{"compound": "dissociation of adsorbed SiH₄ to adsorbed SiH₃ and H on Rh(111) with 1.9 preadsorbed acetylacetonate ligands per nm²", "system": "1.57 nm² cell, acac: acetylacetonate", "method": "harmonic transition-state theory on optB88-vdW//rev-vdW-DF2", "remark": "the same calculation in rev-vdW-DF2 missed its lab check on clean surfaces' barriers; any barrier to entering the layer is left out; the saddle is mainly another motion than the bond's breaking", "log10 of the reactive sticking coefficient at 300 °C, neglecting site blocking by the layer": -0.2}
{"compound": "the gas-phase ion-pair formation e⁻ + CH2Cl → CH2⁺ + Cl⁻ + e⁻", "method": "B2GP-PLYP-D3(BJ)//ωB97X-D3(BJ)", "remark": "not checked against measurements", "thermodynamic threshold energy at 0 K [eV]": 10.73}
{"compound": "gas-phase reaction Pt(PMe3)3 → Pt(PMe3)2 + PMe3", "method": "a collision-limit estimate on CCSD(T)//PBE0-D3(BJ)", "remark": "not checked against measurements", "log10 k∞ (s⁻¹), upper bound, 200 °C": 8.1, "log10 k∞ (s⁻¹), upper bound, 300 °C": 9.9, "log10 k∞ (s⁻¹), upper bound, 400 °C": 11.1}
{"compound": "a-In–Ga–Zn–O with cation ratio In:Ga:Zn = 3:1:2", "system": "O atom (bonded to 2 In and 1 Ga; 3.03 Å from the defect) at an O vacancy holding one H (charge +1; as H on metal; the missing O was bonded to 2 In and 1 Ga; nearest metals Ga at 1.8 Å, In at 2.2 Å, In at 2.4 Å, Ga at 3.4 Å and Zn at 3.5 Å)", "method": "r2SCAN", "remark": "such values missed their lab check; a learned potential made the glass", "¹⁷O quadrupole coupling constant (C_Q) [MHz]": 5.07, "EFG asymmetry parameter η": 0.39}
{"compound": "reaction H2* → 2 H* on Ni-terminated δ-Ni2Si(100) (axes b < a < c)", "method": "optB88-vdW//rev-vdW-DF2", "remark": "not checked against measurements", "ΔE_rxn (species adsorbed separately) [eV]": 0.09}
{"compound": "bare Cu(111)", "system": "one impact of a neutral 5 eV Cl atom, incident along the normal, aimed at a point 0.1 Å from the highest Cu atom, on a line that passes 0.10 Å from Cu at the top and 1.36 Å from Cu 2.1 Å below the top, slab at 0 K, at the moment of the greatest force on the projectile", "method": "r²SCAN molecular dynamics", "remark": "one trajectory, not a mean", "F_net on the projectile [eV/Å]": 30.3, "projectile–Cu nearest-neighbor distance [Å]": 1.55, "projectile depth below the topmost host atom (negative if above) [Å]": -1.52}
{"compound": "half-Heusler MgCuBi", "space_group": "F-43m", "system": "r2SCAN structure", "method": "PBEsol + Boltzmann transport with a constant mean free path", "remark": "not checked against measurements", "three-axis-averaged transverse orbital Δρ/ρ(0) at Bℓ = 100 T nm (ℓ the mean free path) [%]": 1.8, "three-axis-averaged transverse orbital Δρ/ρ(0) at Bℓ = 1000 T nm (ℓ the mean free path) [%]": 58, "orbital LMR at B × MFP = 100 T nm (mean of three axes) [%]": 1.7, "orbital LMR at B × MFP = 1000 T nm (mean of three axes) [%]": 24}
{"compound": "tetragonal rutile SnO₂", "system": "Ca_Sn defect, charge -2, atom: Sn with 6 O at 1.99 to 2.09 Å, 3.2 Å from the defect", "method": "r²SCAN ΔSCF", "remark": "such values missed their lab check, which had only other elements", "Sn 3d core-level shift relative to the perfect crystal [eV]": -1.03, "initial-state Sn 3d binding-energy shift with respect to the pristine crystal [eV]": -1.05, "final-state term of the Sn 3d CLS (referenced to the defect-free bulk) [eV]": 0.02}